Calculated properties

Q: What does r2SCAN+rVV10 with HSE06 band edges give for PbS(100) (Fm-3m) covered by CsPbBr₃(100) (Pm-3m)?
A: The valence offset (film less substrate) is -0.0532 eV and the conduction offset (film less substrate) is 0.526 eV.

Q: What does r2SCAN+rVV10 with HSE06 band edges give for BaSnO₃(100) (Pm-3m) covered by KI(110) (Fm-3m), fit 2?
A: The valence offset (film less substrate) is 0.797 eV and the conduction offset (film less substrate) is 2.92 eV.

Q: What does r2SCAN+rVV10 with HSE06 band edges give for Au₂O₃(010) (Fdd2) covered by GaP(110) (F-43m), fit 3?
A: The valence offset (film less substrate) is 0.674 eV and the conduction offset (film less substrate) is 0.386 eV.

Q: What does r2SCAN+rVV10 with HSE06 band edges give for MoO₃(100) (Pnma) covered by Ar(110) (Fm-3m)?
A: The valence offset (film less substrate) is -1.45 eV and the conduction offset (film less substrate) is 5.76 eV.

Task: estimate the r2SCAN+rVV10 with HSE06 band edges result for Y₂MoO₆(010) (C2/c) covered by PtO₂(010) (Pnnm).
Answer: valence offset (film less substrate) 1.32 eV and conduction offset (film less substrate) 0.105 eV

Q: What does r2SCAN+rVV10 with HSE06 band edges give for SrTiO₃(100) (Pm-3m) covered by BaHCl(001) (P4/nmm)?
A: The valence offset (film less substrate) is 0.898 eV and the conduction offset (film less substrate) is 2.00 eV.

Task: estimate the r2SCAN+rVV10 with HSE06 band edges result for Si₂CN₄(100) (Aea2) covered by SiO₂(110) (I-42d).
Answer: valence offset (film less substrate) -1.73 eV and conduction offset (film less substrate) 0.326 eV

Q: What does r2SCAN+rVV10 with HSE06 band edges give for P6322 CaTa4O11(10-12) on Fm-3m GeTe(110)?
A: The valence offset (film less substrate) is -4.12 eV and the conduction offset (film less substrate) is 0.555 eV.